First-principles data

ZrO2, Pd migration by the interstitial mechanism, monoclinic, charge +2
functional: RPA+ on r2SCAN's orbitals
remark: this method missed its lab check
migration barrier (within the (1 0 0) plane): 3.62 eV

zinc-blende GaAs, migration of the P_As–V_As pair, q=+1
functional: RPA+ on HSE06's orbitals
remark: this method missed its lab check
migration barrier (in all three dimensions): 2.59 eV